{"formula": "Ba3Pd2ThO9", "sg": "P-3m1, #164", "xc": "r²SCAN", "formation energy from the elements [eV per atom]": -2.3}
{"formula": "Sc3CrAl3Ge2", "sg": "P-62m, #189", "xc": "r²SCAN", "formation energy from the elements [eV per atom]": -0.6}